Simulation summary

Compound; Space group; System; Theory; Remark; Result
α-quartz SiO2; P3221; N on O's site next to interstitial Li, charge 0, atom: N with 2 Si at 1.63 Å and 1 Li at 1.93 Å, part of the defect; HSE06 ΔSCF on r2SCAN geometries; such values missed their lab check; N 1s BE shift referenced to the nitrogen-on-oxygen defect with charge -1 1.53 eV
beta-Si3N4; -; nearest-neighbor V_N–V_Si pair, charge -1, on the N site with 3 Si at 1.73 Å and the N site with 3 Si at 1.73 to 1.74 Å, atom: N with 2 Si at 1.63 Å, 1.8 Å from the defect; PBEsol ΔSCF on r2SCAN geometries; such values missed their lab check; "N 1s core-level shift relative to the same site in the perfect crystal -2.91 eV; ΔE_B(N 1s) relative to the perfect-crystal N site average -2.81 eV"